Simulation summary

| compound | method | remark | adsorption free energy in the harmonic approximation at 200 °C and 10 Pa [eV] | adsorption free energy in the harmonic approximation at 300 °C and 10 Pa [eV] | adsorption free energy in the harmonic approximation at 400 °C and 10 Pa [eV] |
|---|---|---|---|---|---|
| Al(CH3CH(CH2)CH3)F2 adspecies on the Al-terminated (100) surface of NiAl | rev-vdW-DF2 | this method missed its lab check on binding energies | -1.24 | -0.96 | -0.68 |
| AlHBr2/D0_23-ZrAl3(110) (Al-terminated) | RPBE//rev-vdW-DF2 | the same calculation in rev-vdW-DF2 missed its lab check on binding energies | -0.30 | -0.04 | 0.23 |